DFT results

Q: What does r²SCAN+rVV10 give for the VN(100) (Fm3̄m)/ZrCoBi(100) (F4̄3m) interface?
A: The shortest interatomic distance across the interface is 1.77 angstrom and the interface dipole is 0.0639 eV.

Q: What does r²SCAN+rVV10 with HSE06 band edges give for PtSi(101) (Pnma)/CaGa₄O₇(110) (C2/c) (remark: this method failed a lab check: a barrier's change between two metals on one substrate)?
A: The φBn is 0.881 eV and the φBp is 3.60 eV.

Task: estimate the r²SCAN+rVV10 with HSE06 band edges result for the SrIn₂P₂(101̄0) (P6₃/mmc)/RbYS₂(101̄4) (R3̄m) interface.
Answer: valence band discontinuity ΔEv (positive if higher in SrIn₂P₂) 3.23 eV and conduction band discontinuity ΔEc (positive if higher in SrIn₂P₂) 1.01 eV

Q: What does r²SCAN+rVV10 with HSE06 band edges give for Sc₂C(011̄1) (P3̄m1)/CdS(101̄0) (P6₃mc) (remark: this method failed a lab check: a barrier's change between two metals on one substrate)?
A: The φBn is -0.0521 eV and the φBp is 2.24 eV.

Q: What does r²SCAN+rVV10 with HSE06 band edges give for the PbO(100) (Pbcm)/CuAlO₂(112̄0) (R3̄m) interface?
A: The valence band discontinuity ΔEv (positive if higher in PbO) is -0.917 eV and the conduction band discontinuity ΔEc (positive if higher in PbO) is -1.51 eV.

Q: What does r²SCAN+rVV10 with HSE06 band edges give for WN(0001) (P6̄m2)/Ag₂ZnSiS₄(010) (Pc) (remark: this method failed a lab check: a barrier's change between two metals on one substrate)?
A: The φBn is 0.810 eV and the φBp is 2.17 eV.

Task: estimate the r²SCAN+rVV10 result for P63/mmc AuSn(0001) on P63/m Sr3GaN3(0001).
Answer: shortest interatomic distance across the interface 2.18 angstrom and interface dipole 2.28 eV

Task: estimate the r²SCAN+rVV10 result for the Al(111) (Fm3̄m)/GdVO₄(100) (I4₁/amd) interface.
Answer: shortest interatomic distance across the interface 1.85 angstrom and interface dipole -0.486 eV

Task: estimate the r²SCAN+rVV10 with HSE06 band edges result for the Li₂ZrF₆(101̄1) (P3̄1m)/MoTe₂(0001) (P6₃/mmc) interface.
Answer: valence band discontinuity ΔEv (positive if higher in Li₂ZrF₆) -6.72 eV and conduction band discontinuity ΔEc (positive if higher in Li₂ZrF₆) 1.05 eV

Task: estimate the r²SCAN+rVV10 result for I4/mcm Ta2Ni(211) on Fm-3m TiC(100).
Answer: work of separation 3.77 J m-2, shortest interatomic distance across the interface 1.92 angstrom and contact potential difference (CPD) -0.102 eV

Task: estimate the r²SCAN+rVV10 result for the TmNiSb(110) (F4̄3m)/Ge(110) (Fd3̄m) interface, coincidence cell 2.
Answer: work of separation 1.80 J m-2, shortest interatomic distance across the interface 2.34 angstrom and interface dipole -0.921 eV

Q: What does r²SCAN+rVV10 give for a TiN(100) contact to ML ZrSe₃ (remark: the sheet didn't stay whole)?
A: The unrelaxed work of separation W_sep is 1.42 J m-2, the interface distance d is 2.83 angstrom, the contact work function is 2.87 eV and the change in vacuum level upon adsorption of the 2D material is 2.09 eV.